a-SiO2 with a surface OH coverage of 4.1 per nm², reaction O-H* + HfCl4 → O-HfCl3* + HCl at a full inhibitor layer of butyl(dimethylamino)dimethylsilane (bound by SiMe2(nBu)(NMe2) + H* → SiC6H15* + C2H7N; 2.1 per nm²), A = 1.45 nm², P = 10 Pa; transition-state theory on r2SCAN+rVV10 (remark: not checked against measurements; an unconfirmed saddle; one patch of a glass that a learned potential made; the separated products may be too high; the slab has a lower form; with estimated vibrations); log10 of the site-normalised net rate (s⁻¹) at 150 °C, parallel reactions not considered -0.7; log10 of the site-normalised net rate (s⁻¹) at 250 °C, parallel reactions not considered -0.6; log10 of the site-normalised net rate (s⁻¹) at 350 °C, parallel reactions not considered -0.5
a-Al2O3 with a surface OH coverage of 7.2 per nm², reaction [CHO2]* + MoCl5 → Cl* + [CHO2]MoCl4* at a full inhibitor layer of HCOOH (bound by HCOOH + OH* → CHO2* + H2O; 4.5 per nm²), less one molecule per cell,, A = 1.11 nm², P = 10 Pa; transition-state theory on rev-vdW-DF2//r2SCAN+rVV10 (remark: not checked against measurements; one patch of a glass that a learned potential made; other bonds change too; the product can fall back, so it assumes a further step that takes 1 s; the slab has a lower form; with estimated vibrations); log10 of the site-normalised net rate (s⁻¹) at 250 °C, parallel reactions not considered -13.0; log10 of the site-normalised net rate (s⁻¹) at 400 °C, parallel reactions not considered -13.2; log10 of the site-normalised net rate (s⁻¹) at 550 °C, parallel reactions not considered -13.2
amorphous HfO2 with 6.7 OH per nm², reaction [C2H5S]* + HfCl4 → Cl* + [C2H5S]HfCl3 at a full inhibitor layer of ethanethiol (bound by EtSH + OH* → C2H5S* + H2O; 3.3 per nm²), less one molecule per cell,, 1.19 nm² cell, gas at 10 Pa; transition-state theory on rev-vdW-DF2//r2SCAN+rVV10 (remark: not checked against measurements; from a constrained structure, not a true saddle; in the adsorbed product the ligand only bridges to the surface; one patch of a glass that a learned potential made; the true top may be higher; with estimated vibrations); log10 of the site-normalised net rate (s⁻¹) at 150 °C, parallel reactions not considered -1.2; log10 of the site-normalised net rate (s⁻¹) at 250 °C, parallel reactions not considered 2.8; log10 of the site-normalised net rate (s⁻¹) at 350 °C, parallel reactions not considered 3.9
TiN(111), with a full layer of O in the places of the next N, and H on one O in three, carrying the product of O-H* + MoO2Cl2 → O-MoO2Cl* + HCl, reaction MoO2Cl* + H2 → MoHO2* + HCl, A = 0.93 nm², P = 10 Pa; transition-state theory on rev-vdW-DF2//r2SCAN+rVV10 (remark: not checked against measurements; a structure isn't fully relaxed; includes a surface proton's move; with estimated vibrations); log10 of the site-normalised net rate (s⁻¹) at 150 °C, parallel reactions not considered -16.7; log10 of the site-normalised net rate (s⁻¹) at 250 °C, parallel reactions not considered -13.0; log10 of the site-normalised net rate (s⁻¹) at 350 °C, parallel reactions not considered -10.5; log10 of the site-normalised net rate (s⁻¹) at 450 °C, parallel reactions not considered -8.6